Calculated properties

When SrPbMgMoO6 in I-4 is calculated with DFT (PBEsol), the volume is 12.3 Å3/atom. When a neutral Na-on-Lu antisite (NaLu) in LuNaSSe in I41md, tetragonal (32-atom cell, chemical potentials of the pure elements) is calculated with revTPSS (remark: doubtful: it includes the strain energy of another functional's geometry), the defect formation enthalpy ΔH_f is 5.33 eV. When the Ta2O5 (010) surface in Cmmm, orthorhombic (19.4-Å-thick slab) is calculated with DFT-LDA, the average nearest-neighbor distance is 1.923 Å, the vertical distance between the film's topmost and bottommost nuclei is 17.43 Å and the shortest interatomic distance d_min is 1.872 Å. We ran DFT (PBEsol) on Zn replacing Al (ZnAl) (site 1 of 6) in Ta2NbWAl12 in Pmmm, orthorhombic (site fraction 1/24) and found that its density of states within about 0.4 eV of the Fermi energy is 0.190 states/eV per atom.